revPBE+D3 predicts that Mo4O15Y2 (space group P21/c) (remark: D3 may have made this false) has an enthalpy of formation of -2.35 eV per atom.
RPA predicts that B2 YRh (space group Pm-3m) (on the r2SCAN structure) has an enthalpy of formation of -0.85 eV per atom. In experiments on it, the formation enthalpy is -152 kJ/mol (298 K, high temperature calorimetry).
RPBE predicts that Sr3Ga3TaSi2O14 (STGS) (space group P321) has an enthalpy of formation of -2.51 eV per atom.
PBEsol predicts that α-strontium metasilicate (space group C2/c) has an enthalpy of formation of -3.09 eV per atom. When SrSiO3 (C2/c) is measured, the formation enthalpy is -1633.9 kJ/mol, or -3.3868 eV/atom (298 K).
PBEsol predicts that PRbSe6 (space group Pca21) has an enthalpy of formation of -0.34 eV per atom.
optB88-vdW predicts that CeB6 (cerium hexaboride) (space group Pm-3m) has an enthalpy of formation of -0.53 eV per atom. In experiments on it, the formation enthalpy is -81 kcal/mol (298 K).
BEEF-vdW gives trigonal lithium hexafluorozirconate an enthalpy of formation of -3.55 eV per atom.
PBE predicts that benitoite-type BaO9Si3Ti has an enthalpy of formation of -2.94 eV per atom.
r2SCAN+D4 predicts that double perovskite tricalcium tungstate has an enthalpy of formation of -3.09 eV per atom. Measurements on it find a formation enthalpy of -2930.5 kJ/mol (298 K).
optB86b-vdW predicts that CdGe2Na2S6 (space group Cc) has an enthalpy of formation of -0.72 eV per atom.
optB86b-vdW gives CdCsSe3Sm (space group Cmcm) an enthalpy of formation of -1.40 eV per atom.
vdW-DF3-opt2 gives wurtzite-derived beryllium silicon nitride an enthalpy of formation of -1.39 eV per atom.